Calculated properties

When Zn$_3$Au$_2$Sc$_2$ (No. 12) is calculated with r2SCAN, the a-axis length is 9.481 angstrom, the b is 4.344 angstrom, the cell length c is 6.376 angstrom, the density ρ is 9.166 g/cc, the mean nearest-neighbor separation is 2.630 angstrom and the angle β between the conventional lattice vectors a and c is 110.2 °. When WSCl$_4$ (No. 2) is calculated with r2SCAN+D3(BJ) (remark: doubtful), the CBM effective mass is 3.40 m₀.